| crystal | system | functional | remark | log10 of the equilibrium fractional coverage by the intact molecule, ignoring reactions (250 °C) |
|---|---|---|---|---|
| amorphous SiO2 with 4.1 OH per nm² | tetrakis(dimethylamido)molybdenum adsorbed, 1.45 nm² cell, gas at 10 Pa | transition-state theory on optB88-vdW//r2SCAN+rVV10 | not checked against measurements; one patch of a glass that a learned potential made; the slab has a lower form | -1.1 |